Simulation summary

In6P2AsSb3 (Pmm2)
functional: AM05
calculated occupied-unoccupied gap: 0.000 eV

Ca2HgI4 (R-3m), neutral Ca vacancy, 28-atom cell
functional: evGW0@r2SCAN
calculated occupied-unoccupied gap: 3.205 eV

CaH2ZnSiO5 (Cc), neutral H vacancy (site 2 of 2), 40-atom cell
functional: r2SCAN50
calculated occupied-unoccupied gap: 6.717 eV
total magnetization of the cell: 1 Bohr magnetons
largest on-site spin moment: 0.415 Bohr magnetons

Al7GaAs4Sb4 (R3m), neutral As vacancy (site 1 of 4), 48-atom cell
functional: HSE06 hybrid DFT
remark: doubtful: the run may have ended in a false, metastable or unconverged electronic or spin state
calculated occupied-unoccupied gap: 0.000 eV
total magnetization of the cell: 0.500 Bohr magnetons
largest on-site spin moment: 0.063 Bohr magnetons

SiGe (P63mc), neutral Ge vacancy (site 1 of 3), 36-atom cell
functional: HSE06 hybrid DFT
remark: doubtful: the moment doesn't fit the electron count, so bands are partly filled on this k-mesh
calculated occupied-unoccupied gap: 0.000 eV
total magnetization of the cell: 2.5 Bohr magnetons
largest on-site spin moment: 0.184 Bohr magnetons

AlGaInSb3 (P3m1), Pb-on-In substitution (site 1 of 2), 1 in 6
functional: vdW-DF3-opt1
calculated occupied-unoccupied gap: 0.000 eV

Mo2SSe3 (P3m1), As-on-Se substitution (site 2 of 3), 16.7% As
functional: r2SCAN+D3(BJ)
calculated occupied-unoccupied gap: 0.000 eV

Ti2MgO5 (C2/c), Sc-on-Ti substitution, 1 in 12
functional: r2SCAN50
calculated occupied-unoccupied gap: 5.569 eV
total magnetization of the cell: 1 Bohr magnetons
largest on-site spin moment: 0.657 Bohr magnetons

Sc2S3 (Fddd), Ti-on-Sc substitution (site 1 of 2), 1 in 16
functional: HSE06 hybrid DFT
calculated occupied-unoccupied gap: 1.382 eV
total magnetization of the cell: 1 Bohr magnetons
largest on-site spin moment: 0.827 Bohr magnetons

FeSeO3F (P21/c), neutral Se antisite on the Fe site, 48-atom cell
functional: SOGGA11-X
remark: not the ground state
calculated occupied-unoccupied gap: 2.579 eV
total magnetization of the cell: 34 Bohr magnetons
largest on-site spin moment: 4.362 Bohr magnetons

In6PAs4Sb (P3m1), neutral In vacancy (site 2 of 6), 36-atom cell
functional: r2SCAN+D3(BJ)-ATM
remark: doubtful: the moment doesn't fit the electron count, so bands are partly filled on this k-mesh
calculated occupied-unoccupied gap: 0.000 eV

Al4GaInP6 (P3m1), neutral P vacancy (site 4 of 6), 48-atom cell
functional: r2SCAN+D4
remark: doubtful: the moment doesn't fit the electron count, so bands are partly filled on this k-mesh
calculated occupied-unoccupied gap: 0.000 eV

Zn2Cu2Sr3Sb4 (P-3m1)
functional: HSE06 hybrid DFT
calculated occupied-unoccupied gap: 0.179 eV

GeCu2O4 (C2/c), Nb substituting for Ge, 1 in 4
functional: DFT-LDA
calculated occupied-unoccupied gap: 0.000 eV

InSb (P3m1), Te substituting for In, 1 in 18
functional: DFT (PBEsol)
calculated occupied-unoccupied gap: 0.000 eV

Sn5Ba3 (Cmcm)
functional: HSE06 hybrid DFT
calculated occupied-unoccupied gap: 0.000 eV

MgHg3ZnTe5 (Cm)
functional: r2SCAN meta-GGA
calculated occupied-unoccupied gap: 0.196 eV

RbMo3S3 (P63/m), K substituting for Rb, 1 in 4
functional: HSE06 hybrid DFT
remark: doubtful: the cell isn't fully relaxed
calculated occupied-unoccupied gap: 0.127 eV

InSb2Se3 (P-3m1), neutral Sb vacancy (3-fold site), 48-atom cell
functional: CAM-B3LYP
remark: doubtful
calculated occupied-unoccupied gap: 0.000 eV
total magnetization of the cell: 0.500 Bohr magnetons
largest on-site spin moment: 0.100 Bohr magnetons

SnCdPb2S4 (Pmm2), neutral Sn antisite on the Pb site (site 2 of 2), 32-atom cell
functional: HSE06 hybrid DFT
calculated occupied-unoccupied gap: 0.169 eV

Tl2SiSe3 (P-1), I-on-Se substitution (site 3 of 3), 5.56% I
functional: RS-DDH
calculated occupied-unoccupied gap: 1.247 eV
total magnetization of the cell: 1 Bohr magnetons
largest on-site spin moment: 0.208 Bohr magnetons

Rb2AgFeF6 (Fm-3m), Hg substituting for Ag, 1 in 4
functional: r2SCAN meta-GGA
remark: not the ground state
calculated occupied-unoccupied gap: 0.000 eV

InCdRbCl6 (P312), neutral interstitial Cl, 27-atom cell
functional: DFT (PBEsol)
calculated occupied-unoccupied gap: 0.788 eV

InSb5Te9 (P3m1), Si-on-Sb substitution (site 4 of 5), 20% Si
functional: vdW-DF3-opt1
calculated occupied-unoccupied gap: 0.000 eV

LiGaSi2O6 (C2/c), Sb substituting for Si, 1 in 8
functional: r2SCAN+D3(BJ)
calculated occupied-unoccupied gap: 1.012 eV

PtBr2I2 (P-1), neutral Br vacancy (site 2 of 2), 30-atom cell
functional: rVV10
calculated occupied-unoccupied gap: 0.176 eV

TiHf2N2O3 (Amm2), neutral Hf vacancy (site 1 of 3), 48-atom cell
functional: HSE06 hybrid DFT
calculated occupied-unoccupied gap: 1.990 eV

PbSnS2 (R-3m)
functional: MS-PBEl
calculated occupied-unoccupied gap: 0.021 eV

In7GaSe6S2 (P3m1), Cd substituting for In (site 2 of 7), 1 in 21
functional: rVV10
remark: doubtful: the moment doesn't fit the electron count, so bands are partly filled on this k-mesh
calculated occupied-unoccupied gap: 0.000 eV

Mo2S3Te (P2/m), neutral S vacancy (site 1 of 3), 24-atom cell
functional: r2SCAN+D3(BJ)
calculated occupied-unoccupied gap: 0.019 eV

ordered chalcopyrite SnZnP2, Ta-on-Zn substitution, 1 in 8
functional: r2SCAN+D3(BJ)
remark: doubtful: the moment doesn't fit the electron count, so bands are partly filled on this k-mesh
calculated occupied-unoccupied gap: 0.000 eV

CdZn3Se4 (P-4m2), Sb substituting for Se (next to 4 Zn), 1 in 16
functional: HSE06 hybrid DFT
calculated occupied-unoccupied gap: 0.000 eV